DFT results

compound; space group; system; functional; remark; result; measured
anti-K2NiF4-type Ca₄Sb₂O; -; -; DFT-PBEsol; -; "isotropic shear modulus μ (Hill approximation) 35.30 GPa; polycrystalline Young's modulus (Hill) 86.81 GPa; elastic stiffness coefficient c11 110.9 GPa; elastic stiffness coefficient c12 26.08 GPa; elastic stiffness coefficient c13 28.39 GPa"; -
ZnCo₂Ge; Fm3̄m; -; DFT-r2SCAN; -; "DOS within ~0.2 eV of E_F 0.597 states/eV per atom; mean Fermi speed 2.579 10⁵ m/s"; -
PdNiGeSi; Pmc21; -; MACE-MPA-0 (machine-learned potential); -; incompressibility 131 GPa; -
CuMgS₂; P4̄m2; -; DFT (LDA); -; "elastic stiffness coefficient c13 75.82 GPa; elastic stiffness coefficient c33 92.77 GPa; elastic stiffness coefficient c44 9.93 GPa; isotropic Poisson ratio (VRH) 0.445; isotropic aggregate V_P 5.138 km/s; aggregate shear-wave velocity V_S 1.621 km/s"; -
Al2AsSb; P4/mmm; at 1 GPa; DFT (LDA); doubtful; mean Fermi speed 6.287 10⁵ m/s; -
Pt₂In₃; P3̄m1; -; DFT-PBE; -; lowest optical-branch frequency at the BZ center (negative for an imaginary mode) 62.26 cm⁻¹; -
TiO₂-II; -; (010) in-plane biaxial strain of +0.5%; DFT-PBEsol; -; computed E_g^dir 2.624 eV; unstrained TiO2 (anatase, I41/amd): smallest direct gap 3.5 eV
AgNO3; R-3c; on the lattice of NaNO3; MACE-MPA-0 (machine-learned potential); -; incompressibility 32 GPa; unstrained AgNO3 (Pbca): bulk modulus 28.8 GPa